Computed values

Formula  Case  Method  Remark  Standard Gibbs energy change at 25 °C [kJ/mol]
aqueous conversion of [Al(C2O4)(OH)(H2O)3] (octahedral, singlet, ligand bound by 2 carboxyl O) to [Al(C2O4)(OH)(H2O)2] (trigonal bipyramidal, singlet, ligand bound by 2 carboxyl O)  balanced by liquid water; ligand, in any protonation state: oxalate  r2SCAN-D4/SMD//B3LYP-D4 with no outer waters  not checked against measurements  12.6
aqueous conversion of [TaF2(OH)4]⁻ (octahedral, singlet) to [TaOF2(OH)2(H2O)]⁻ (octahedral, singlet)  equation balanced using liquid H2O  ωB97M-V/SMD//B3LYP-D4 with 12 explicit outer waters and a learned potential's vibrations  not checked against measurements; unsure by about 10 kJ/mol  8.0
aqueous conversion of [WO2(C2HO4)(C2H2O4)(OH)(H2O)] (distorted octahedral, singlet, ligand bound by 2 carboxyl O, protonated at carboxyl O ×3) to [WO2(C2HO4)(C2H2O4)(OH)] (octahedral, singlet, ligand bound by 3 carboxyl O, protonated at carboxyl O ×3)  balanced by liquid water; ligand, in any protonation state: oxalate  LC-ωPBE-D3(BJ)/SMD//B3LYP-D4 with no outer waters  not checked against measurements  -10.0
aqueous conversion of [Zn(NO3)2(H2O)4] (octahedral, singlet, ligand bound by 2 O) to [Zn(NO3)2(H2O)3] (octahedral, singlet, ligand bound by 3 O)  balanced by liquid water; ligand, in any protonation state: nitrate  PBE0-D3(BJ)/SMD//B3LYP-D4 with no outer waters  not checked against measurements  0.5
aqueous conversion of [Ru(C10H12N2O8)(H2O)]⁻ (octahedral, doublet, ligand bound by 2 amine N and 3 carboxyl O) to [Ru(C10H12N2O8)]⁻ (octahedral, doublet, ligand bound by 2 amine N and 4 carboxyl O)  balanced by liquid water; ligand, in any protonation state: ethylenediaminetetraacetate  LC-ωPBE-D3(BJ)/SMD//B3LYP-D4 with no outer waters  not checked against measurements  -18.5
aqueous conversion of [Zn(C2O4)2(H2O)]²⁻ (trigonal bipyramidal, singlet, ligand bound by 4 carboxyl O) to [Zn(C2O4)2]²⁻ (tetrahedral, singlet, ligand bound by 4 carboxyl O)  balanced by liquid water; ligand, in any protonation state: oxalate  r2SCAN-D4/SMD//B3LYP-D4 with no outer waters  not checked against measurements  14.1
the aqueous conversion of [Zn(NH2OH)2(H2O)4]²⁺ (octahedral, singlet, ligand bound by 1 O on N and 1 amine N, protonated at O on N and amine N) to [Zn(NH2OH)2(H2O)3]²⁺ (trigonal bipyramidal, singlet, ligand bound by 1 O on N and 1 amine N, protonated at O on N and amine N)  balanced by liquid water; ligand, in any protonation state: hydroxylamine  LC-ωPBE-D3(BJ)/SMD//B3LYP-D4 with no outer waters  not checked against measurements; a structure keeps a stray imaginary mode  7.4
the aqueous conversion of [Au(C2O4)(H2O)]⁻ (linear, singlet, ligand bound by 1 carboxyl O) to [Au(C2HO4)(OH)]⁻ (linear, singlet, ligand bound by 1 carboxyl O, protonated at carboxyl O)  balanced by liquid water; ligand, in any protonation state: oxalate  ωB97M-V/SMD//B3LYP-D4 with no outer waters  not checked against measurements  5.4
aqueous conversion of [VOF3(OH)(H2O)]⁻ (distorted octahedral, singlet) to [VOF3(OH)]⁻ (square pyramidal, singlet)  equation balanced using liquid H2O  r2SCAN-D4/SMD//B3LYP-D4 with no outer waters  not checked against measurements  -4.1
the aqueous conversion of [CdCl3(OH)(H2O)]²⁻ (trigonal bipyramidal, singlet) to [CdCl3(OH)]²⁻ (tetrahedral, singlet)  balanced by liquid water  ωB97M-V/SMD//B3LYP-D4 with 12 explicit outer waters and a learned potential's vibrations  not checked against measurements; unsure by about 10 kJ/mol  6.0
the aqueous conversion of [WO3(OH)]⁻ (tetrahedral, singlet) to [WO2(OH)3(H2O)]⁻ (octahedral, singlet)  balanced by liquid water  ωB97M-V/SMD//B3LYP-D4 with 12 explicit outer waters and a learned potential's vibrations  not checked against measurements; unsure by about 10 kJ/mol  12.0
aqueous conversion of [FeF3(OH)(H2O)2]⁻ (distorted octahedral, sextet) to [FeF3(OH)]⁻ (tetrahedral, sextet)  equation balanced using liquid H2O  r2SCAN-D4/SMD//B3LYP-D4 with no outer waters  not checked against measurements  -17.3
aqueous conversion of [Al(C2H6O2)(H2O)5]³⁺ (octahedral, singlet, ligand bound by 1 alcohol OH, protonated at alcohol O and coordinated alcohol O) to [Al(C2H6O2)(H2O)4]³⁺ (octahedral, singlet, ligand bound by 2 alcohol OH, protonated at coordinated alcohol O ×2)  balanced by liquid water; ligand, in any protonation state: ethylene glycol  LC-ωPBE-D3(BJ)/SMD//B3LYP-D4 with no outer waters  not checked against measurements  4.6
aqueous conversion of [Ce(SO4)(OH)(H2O)6] (dodecahedral, doublet, ligand bound by 1 sulfuryl O) to [Ce(SO4)(OH)(H2O)4] (pentagonal bipyramidal, doublet, ligand bound by 2 sulfuryl O)  balanced by liquid water; ligand, in any protonation state: sulfate  LC-ωPBE-D3(BJ)/SMD//B3LYP-D4 with no outer waters  not checked against measurements  -9.2
aqueous conversion of [NbO(O2)2(H2O)2]⁻ (roughly pentagonal bipyramidal, singlet, ligand bound by 4 O) to [Nb(O2)2(OH)2(H2O)]⁻ (pentagonal bipyramidal, singlet, ligand bound by 4 O)  balanced by liquid water; ligand, in any protonation state: peroxide  PBE0-D3(BJ)/SMD//B3LYP-D4 with no outer waters  not checked against measurements  -9.0
the aqueous conversion of [Cu(HO2)2(H2O)3] (square pyramidal, doublet, ligand bound by 2 O, protonated at O ×2) to [Cu(HO2)2(H2O)2] (square planar, doublet, ligand bound by 2 O, protonated at O ×2)  balanced by liquid water; ligand, in any protonation state: peroxide  r2SCAN-D4/SMD//B3LYP-D4 with no outer waters  not checked against measurements  -0.4
the aqueous conversion of [TeO(OH)2(H2O)] (seesaw, singlet) to [Te(OH)4] (seesaw, singlet)  balanced by liquid water  ωB97M-V/SMD//B3LYP-D4 with no outer waters  not checked against measurements  0.7
aqueous conversion of [Ca(C6H5O7)(H2O)5]⁻ (dodecahedral, singlet, ligand bound by 1 alcohol OH and 2 carboxyl O, protonated at coordinated alcohol O) to [Ca(C6H5O7)(H2O)4]⁻ (capped octahedral, singlet, ligand bound by 1 alcohol OH and 2 carboxyl O, protonated at coordinated alcohol O)  balanced by liquid water; ligand, in any protonation state: citrate  PBE0-D3(BJ)/SMD//B3LYP-D4 with no outer waters  not checked against measurements  -5.2
aqueous conversion of [Ti(SO3)(OH)2(H2O)2] (distorted octahedral, singlet, ligand bound by 2 O) to [Ti(SO3)(OH)2(H2O)3] (octahedral, singlet, ligand bound by 1 O)  balanced by liquid water; ligand, in any protonation state: sulfite  PBE0-D3(BJ)/SMD//B3LYP-D4 with no outer waters  not checked against measurements  22.4
aqueous conversion of [Mo(OH)4(H2O)2] (distorted octahedral, triplet) to [MoO(OH)2(H2O)2] (square pyramidal, singlet)  equation balanced using liquid H2O  PBE0-D3(BJ)/SMD//B3LYP-D4 with no outer waters  not checked against measurements  26.6
aqueous conversion of [Zr(CH3O3S)(OH)3(H2O)2] (distorted octahedral, singlet, ligand bound by 1 sulfuryl O) to [Zr(CH3O3S)(OH)3(H2O)3] (capped octahedral, singlet, ligand bound by 1 sulfuryl O)  balanced by liquid water; ligand, in any protonation state: methanesulfonate  r2SCAN-D4/SMD//B3LYP-D4 with no outer waters  not checked against measurements  21.6
aqueous conversion of [VOCl(OH)(H2O)2] (distorted trigonal bipyramidal, doublet) to [VOCl(OH)(H2O)3] (octahedral, doublet)  equation balanced using liquid H2O  PBE0-D3(BJ)/SMD//B3LYP-D4 with no outer waters  not checked against measurements  17.4
aqueous conversion of [In(C2H3O2)(H2O)5]²⁺ (octahedral, singlet, ligand bound by 1 carboxyl O) to [In(C2H3O2)(H2O)4]²⁺ (octahedral, singlet, ligand bound by 2 carboxyl O)  balanced by liquid water; ligand, in any protonation state: acetate  r2SCAN-D4/SMD//B3LYP-D4 with no outer waters  not checked against measurements  12.8
aqueous conversion of [ZnCl2(OH)(H2O)]⁻ (tetrahedral, singlet) to [ZnCl2(OH)]⁻ (trigonal planar, singlet)  equation balanced using liquid H2O  PBE0-D3(BJ)/SMD//B3LYP-D4 with no outer waters  not checked against measurements  11.0